Computed values

* O interstitial in an amorphous In-Zn mixed oxide (In:Zn = 1:3 by moles of metal): DD-PBE0 (remark: a learned potential made the glass; not checked against measurements; it may sooner change its charge at some sites; a lower hop is often missed) standard deviation over sites of the lowest single-hop barrier (charge -2, the spare oxide ion moves on) 0.30 eV
* short-circuited TiN(111)/wz-Al₀.₆₇Sc₀.₃₃N(0001)/TiN(111) heterostructure with each electrode terminated by its Ti plane, 8 cation planes thick, ordered alloy with zigzag chains of the rarer cation, rock-salt TiN strained to fit the film, abrupt single-domain model, with Nb in place of the metal of the electrode's first plane at its top interface, polarized away from the top interface: TASK on r2SCAN+rVV10 geometries (remark: not checked against measurements; the electrode is strained by up to 5.6%) ΔΦBn at the top interface vs. the unmodified interface 0.02 eV
* gaseous Sn(O)H, name: hydridooxotin: G0W0@ωB97X-D3(BJ)//ωB97X-D3(BJ) (remark: not checked against measurements) ionisation energy of occupied level 1, counted from the highest, degenerate levels grouped 9.6 eV, ionisation energy of occupied level 2, counted from the highest, degenerate levels grouped 9.7 eV, ionisation energy of occupied level 3, counted from the highest, degenerate levels grouped 10.9 eV, ionisation energy of occupied level 4, counted from the highest, degenerate levels grouped 11.5 eV, ionisation energy of occupied level 5, counted from the highest, degenerate levels grouped 11.7 eV, ionisation energy of occupied level 6, counted from the highest, degenerate levels grouped 12.0 eV
* Si(100)-(2×1):H with one H per dimer atom, etch step (*Si)2(*SiH)Si• + F2(g) → (*Si)2(*SiH)SiF + F(g) (the dangling bond taking F from F2), 1.18 nm² cell: HSE06-D3(BJ)//r2SCAN+rVV10 (remark: its k-points omit Γ, so the gap may be too wide) calculated electronic band gap of the thin slab prior to the step, with surface states included 1.48 eV, HOMO level of the slab before the etch step (E_vac = 0) -5.30 eV, slab LUMO energy vs. vacuum before the reaction step -3.83 eV